Calculated properties

Within MACE-MPA-0 (machine-learned potential), Co8Ag (I4/mmm) is found to have a formation energy from the elements of 0.16 eV per atom.

NiRuTiSi₃ (Pm) was studied in GGA-PBEsol, where its density equals 6.257 g/cm^3, its avg. NN distance rNN equals 2.372 Å, its a equals 4.878 Å, its b-axis length equals 3.718 Å, its lattice parameter c equals 8.680 Å and its lattice parameter β (conventional cell) equals 100.2 deg.

AgK₇O₄ (Imm2) was studied in GGA-PBEsol, where its average electron effective mass equals 0.42 m_e.

Within GGA-PBEsol, Ru₃HfC (Pm3̄m) (-1.6% biaxial strain in the (110) plane) is found to have an electronic DOS in a window of about ±0.2 eV centered on the Fermi energy of 0.273 states/eV per atom, a strain energy per atom of 12.84 meV/atom and an average of the two in-plane principal stresses (tension taken as positive) of -9.830 GPa.

Ni₃IrZr₂Si₄ (P4̄m2) (+1% biaxial strain in the (001) plane) was studied in PET-OMat-S (machine-learned potential), where its strain energy per atom equals 1.617 meV/atom and its average of the two in-plane principal stresses (tension taken as positive) equals 1.819 GPa.

VLiNa₂H₆ (Fm3̄m) was studied in r2SCAN+SOC, where its electronic DOS in a window of about ±0.2 eV centered on the Fermi energy equals 0.681 states/eV per atom, its maximum spin magnetic moment on a single atom equals 1.781 Bohr magnetons and its largest absolute orbital contribution to an atom's magnetic moment equals 0.077 Bohr magnetons.

Within r²SCAN, BiLuC₃N₆ (R3) is found to have an average electron effective mass of 1.16 m_e.

Within PET-OMAD-S (machine-learned potential), Ga₄In₃AlN₆Sb₂ (Pm) is found to have a formation energy from the elements of -0.16 eV per atom.